formula & symmetry & case & functional & remark & energy of substitution [eV] \\
\hline
orthorhombic perovskite ZnGeO$_3$ & - & Mg$_{\mathrm{Ge}}$, 1 out of 8 & PET-OMat-S (machine-learned potential) & - & 0.59 \\
Nb2Mo2S7Se & P3m1 & Br substituting for S (site 1 of 7), 1 in 21 & DFT-LDA & doubtful: it includes the strain energy of another functional's geometry & -0.46 \\
CdI2-type NiO$_2$ & - & Co$_{\mathrm{Ni}}$, 1 out of 18 & r²SCAN+rVV10 & - & -0.40 \\
Zn4SSeTe2 & R3m & I substituting for Se (site 2 of 2), 1 in 6 & MACE-MPA-0 (machine-learned potential) & - & 0.74 \\
ordered Rb$_{1.5}$K$_{0.5}$ZnGe & #6 & Sr$_{\mathrm{Rb}}$ (site 3 of 3), 1 out of 12 & r²SCAN+rVV10 & - & -0.03 \\
Ga$_2$Ti$_6$C & #189 & Zr$_{\mathrm{Ti}}$ (14-fold site), 1 out of 18 & DFT (PBEsol) & - & 0.55 \\
PtMg$_2$SrSi & #107 & Au$_{\mathrm{Pt}}$, 1 out of 5 & rMS-RPBEl & doubtful: it includes the strain energy of another functional's geometry & 0.20 \\
ordered Sr$_{0.2}$Ca$_{0.8}$O & #12 & P$_{\mathrm{O}}$ (next to 4 Ca and 2 Sr), 1 out of 15 & SevenNet-0 (machine-learned potential) & - & 6.52 \\